r2SCAN+rVV10 with HSE06 band edges predicts that C2/m Sc₂Si₂O₇(010) covered by F4̄3m InSb(110) has a valence offset (film less substrate) of 3.84 eV and a conduction offset (film less substrate) of -2.46 eV.
r2SCAN+rVV10 gives I4̄2d AgGaS₂(110) covered by F4̄3m GaP(110) (remark: this method missed its lab check) a valence offset (film less substrate) of 0.39 eV and a conduction offset (film less substrate) of 0.59 eV.
r2SCAN+rVV10 with HSE06 band edges predicts that Cmcm BaZnOS(011) covered by R3̄m KHoS₂(0001) (remark: 4f levels left out) has a valence offset (film less substrate) of 0.47 eV and a conduction offset (film less substrate) of 0.27 eV.
r2SCAN+rVV10 with HSE06 band edges gives Fd3̄m La₂Hf₂O₇(110) covered by Pnma LaGaO₃(001) a valence offset (film less substrate) of -0.30 eV and a conduction offset (film less substrate) of -0.70 eV.
r2SCAN+rVV10 with HSE06 band edges predicts that R3̄c Fe₂O₃(0001) covered by P2₁2₁2₁ GeF₂(101) has a valence offset (film less substrate) of 0.11 eV and a conduction offset (film less substrate) of 1.81 eV.
r2SCAN+rVV10 with HSE06 band edges gives P4̄m2 InGaAs₂(100) [zincblende (110)] covered by R3̄m KNdS₂(101̄4) (remark: 4f levels left out) a valence offset (film less substrate) of -1.69 eV and a conduction offset (film less substrate) of 0.83 eV.
r2SCAN+rVV10 with HSE06 band edges predicts that Pca21 PtGeSe(010) on Fm-3m NiO(100) has a valence offset (film less substrate) of 0.51 eV and a conduction offset (film less substrate) of -3.22 eV.
r2SCAN+rVV10 with HSE06 band edges predicts that I4̄2m Cu₂ZnGeSe₄(001) covered by I4̄2m Cu₂HgGeS₄(001) has a valence offset (film less substrate) of -0.38 eV and a conduction offset (film less substrate) of -0.09 eV.
r2SCAN+rVV10 with dielectric-dependent hybrid r2SCAN band edges predicts that I-42d CdSiAs2(101) on I-42d CdSnP2(101) (remark: not checked against measurements) has a valence offset (film less substrate) of 0.19 eV and a conduction offset (film less substrate) of 0.44 eV.
r2SCAN+rVV10 with HSE06 band edges predicts that F-43m BP(110) on Pna21 CdP2(100) has a valence offset (film less substrate) of 0.43 eV and a conduction offset (film less substrate) of 0.26 eV.
HSE predicts that P4̄m2 AlInAs₂(100) [zincblende (110)] covered by F4̄3m GaSb(110) (remark: not checked against measurements) has a valence offset (film less substrate) of 0.89 eV and a conduction offset (film less substrate) of 0.12 eV.
r2SCAN+rVV10 with HSE06 band edges predicts that R-3m KLaS2(10-14) on F-43m AlAs(110) has a valence offset (film less substrate) of -1.20 eV and a conduction offset (film less substrate) of 0.26 eV.
r2SCAN+rVV10 gives I4̄2d CuGaS₂(110) covered by F4̄3m ZnS(110) a valence offset (film less substrate) of -1.14 eV.
r2SCAN+rVV10 with HSE06 band edges gives R3̄ CaSnF₆(011̄2) covered by Pnnm FeAs₂(001) a valence offset (film less substrate) of 6.23 eV and a conduction offset (film less substrate) of -0.42 eV.
r2SCAN+rVV10 with HSE06 band edges gives Pnma SrCaSi(100) covered by Pnma TcP₃(100) a valence offset (film less substrate) of -0.21 eV and a conduction offset (film less substrate) of -0.10 eV.
r2SCAN+rVV10 with HSE06 band edges gives F-43m TaRuSb(110) on I-42m Cu2HgGeS4(110) a valence offset (film less substrate) of 0.03 eV and a conduction offset (film less substrate) of 0.20 eV.